DFT results

Calculations on chalcopyrite silver aluminum diselenide [I-42d] (temperature: 300) with HSE06 yield a lattice thermal conductivity (LTC) along the highest-LTC direction, HSE06-BTE, 300 K of 1.20 W/m-K, an isotropic average of κ<sub>l</sub> at 300 K in the absence of isotopic disorder (HSE06 Boltzmann transport calculation) of 1.14 W/m-K, a 4ph share of the total scattering rate of heat-carrying phonons at 300 K (HSE06 phonon BTE) of 27.4 %, a phonon MFP at 50% of cumulative κ<sub>L</sub> at 300 K from the HSE06 Boltzmann transport equation of 29.2 nm, an aa component of the lattice thermal conductivity tensor at 300 K (phonon Boltzmann equation, DFT-HSE06) of 1.20 W/m-K and a phononic thermal conductivity κ<sub>ph</sub> parallel to the crystallographic b axis at 300 K from the BTE at the HSE06 level of 1.20 W/m-K. With HSE06, we obtain for orthorhombic BaNb<sub>2</sub>O<sub>6</sub> (barium metaniobate) [Pbam] a lattice thermal conductivity (LTC) along the highest-LTC direction, HSE06-BTE, 300 K of 6.32 W/m-K. Calculations on orthorhombic Y<sub>2</sub>ZrO<sub>5</sub> (yttrium zirconium oxide) [Cmcm] (temperature: 300) with HSE06 yield a lattice thermal conductivity (LTC) along the highest-LTC direction, HSE06-BTE, 300 K of 14.18 W/m-K, an isotropic average of κ<sub>l</sub> at 300 K in the absence of isotopic disorder (HSE06 Boltzmann transport calculation) of 11.86 W/m-K, a 4ph share of the total scattering rate of heat-carrying phonons at 300 K (HSE06 phonon BTE) of 5.2 %, a phonon MFP at 50% of cumulative κ<sub>L</sub> at 300 K from the HSE06 Boltzmann transport equation of 61.4 nm, an aa component of the lattice thermal conductivity tensor at 300 K (phonon Boltzmann equation, DFT-HSE06) of 12.09 W/m-K and a phononic thermal conductivity κ<sub>ph</sub> parallel to the crystallographic b axis at 300 K from the BTE at the HSE06 level of 9.20 W/m-K. Calculations on monoclinic Mg<sub>3</sub>In<sub>2</sub>S<sub>6</sub> (magnesium indium sulfide) [C2/m] (temperature: 300) with HSE06 yield a lattice thermal conductivity (LTC) along the highest-LTC direction, HSE06-BTE, 300 K of 1.92 W/m-K, an isotropic average of κ<sub>l</sub> at 300 K in the absence of isotopic disorder (HSE06 Boltzmann transport calculation) of 1.60 W/m-K, a 4ph share of the total scattering rate of heat-carrying phonons at 300 K (HSE06 phonon BTE) of 7.7 %, a phonon MFP at 50% of cumulative κ<sub>L</sub> at 300 K from the HSE06 Boltzmann transport equation of 16.3 nm, an aa component of the lattice thermal conductivity tensor at 300 K (phonon Boltzmann equation, DFT-HSE06) of 1.53 W/m-K and a phononic thermal conductivity κ<sub>ph</sub> parallel to the crystallographic b axis at 300 K from the BTE at the HSE06 level of 1.35 W/m-K. With HSE06, we obtain for monoclinic SnBeAsP [Cc] (temperature: 300) a lattice thermal conductivity (LTC) along the highest-LTC direction, HSE06-BTE, 300 K of 32.16 W/m-K, an isotropic average of κ<sub>l</sub> at 300 K in the absence of isotopic disorder (HSE06 Boltzmann transport calculation) of 32.73 W/m-K, a 4ph share of the total scattering rate of heat-carrying phonons at 300 K (HSE06 phonon BTE) of 5.0 %, a phonon MFP at 50% of cumulative κ<sub>L</sub> at 300 K from the HSE06 Boltzmann transport equation of 516.0 nm, an aa component of the lattice thermal conductivity tensor at 300 K (phonon Boltzmann equation, DFT-HSE06) of 30.58 W/m-K and a phononic thermal conductivity κ<sub>ph</sub> parallel to the crystallographic b axis at 300 K from the BTE at the HSE06 level of 30.40 W/m-K. Calculations on monoclinic Be<sub>2</sub>Si<sub>2</sub>As<sub>3</sub>P [C2] with HSE06 yield a lattice thermal conductivity (LTC) along the highest-LTC direction, HSE06-BTE, 300 K of 102.13 W/m-K. With HSE06, we obtain for orthorhombic SrCa<sub>3</sub>O<sub>4</sub> (strontium calcium oxide) [Cmmm] (temperature: 300, grain: 20) a lattice thermal conductivity (LTC) along the highest-LTC direction, HSE06-BTE, 300 K of 10.12 W/m-K, an isotropic average of κ<sub>l</sub> at 300 K in the absence of isotopic disorder (HSE06 Boltzmann transport calculation) of 9.21 W/m-K, a 4ph share of the total scattering rate of heat-carrying phonons at 300 K (HSE06 phonon BTE) of 8.8 %, a phonon MFP at 50% of cumulative κ<sub>L</sub> at 300 K from the HSE06 Boltzmann transport equation of 44.7 nm, an aa component of the lattice thermal conductivity tensor at 300 K (phonon Boltzmann equation, DFT-HSE06) of 8.21 W/m-K and a phononic thermal conductivity κ<sub>ph</sub> parallel to the crystallographic b axis at 300 K from the BTE at the HSE06 level of 9.11 W/m-K. Calculations on monoclinic Na<sub>2</sub>ZnPtO<sub>4</sub> (sodium zinc platinum oxide) [P2/m] with HSE06 yield a lattice thermal conductivity (LTC) along the highest-LTC direction, HSE06-BTE, 300 K of 15.16 W/m-K and an increase in lattice thermal conductivity on isotopic purification at 300 K (HSE06) of 1.1 %. Calculations on defect chalcopyrite zinc selenogallate with HSE06 yield a lattice thermal conductivity (LTC) along the highest-LTC direction, HSE06-BTE, 300 K of 10.99 W/m-K. With HSE06, we obtain for orthorhombic perovskite scandium orthoaluminate (temperature: 300) a lattice thermal conductivity (LTC) along the highest-LTC direction, HSE06-BTE, 300 K of 11.67 W/m-K, an isotropic average of κ<sub>l</sub> at 300 K in the absence of isotopic disorder (HSE06 Boltzmann transport calculation) of 10.90 W/m-K, a 4ph share of the total scattering rate of heat-carrying phonons at 300 K (HSE06 phonon BTE) of 8.0 %, a phonon MFP at 50% of cumulative κ<sub>L</sub> at 300 K from the HSE06 Boltzmann transport equation of 38.3 nm, an aa component of the lattice thermal conductivity tensor at 300 K (phonon Boltzmann equation, DFT-HSE06) of 10.83 W/m-K and a phononic thermal conductivity κ<sub>ph</sub> parallel to the crystallographic b axis at 300 K from the BTE at the HSE06 level of 10.09 W/m-K. With HSE06, we obtain for trigonal CaBe<sub>2</sub>P<sub>2</sub> (calcium beryllium phosphide) [P-3m1] a lattice thermal conductivity (LTC) along the highest-LTC direction, HSE06-BTE, 300 K of 27.84 W/m-K. With HSE06, we obtain for rhombohedral MgHgO<sub>2</sub> (magnesium mercury oxide) [R-3m] a lattice thermal conductivity (LTC) along the highest-LTC direction, HSE06-BTE, 300 K of 25.85 W/m-K.